{"formula": "freestanding (100)-oriented Hf0.5Zr0.5O2 thin film 6 cation layers thick, cut from the ferroelectric orthorhombic Pca2_1 phase", "case": "polar axis c, Hf and Zr in alternate planes, at -1.5% biaxial strain, bare", "xc": "one-shot HSE06 on r²SCAN+rVV10 orbitals and geometries", "remark": "not checked against measurements; the k-mesh can miss a band edge", "ionization energy I at the face with positive polarization charge [eV]": 8.31, "ionisation potential at the negatively polarised face [eV]": 8.51, "EA (positive polar face) [eV]": 3.10, "EA (negative polar face) [eV]": 3.29, "calculated bandgap (counting any surface states) [eV]": 5.2}